{"formula": "Zr-Co-Ag compound Zr4CoAg", "sg": "P4/mmm, No. 123", "xc": "HSE12s", "density of states within about 0.2 eV of the Fermi level [states/eV per atom]": 0.433, "spin polarisation near the Fermi level [%]": -22.01, "largest spin moment on one atom [μB]": 1.837}
{"formula": "U3ReO12", "sg": "Im-3m", "xc": "r²SCAN", "remark": "doubtful: the cell and its end members may not have kept one structure", "energy of mixing from UO3 and ReO3 in the Pm-3m structure [meV/atom]": 69.80}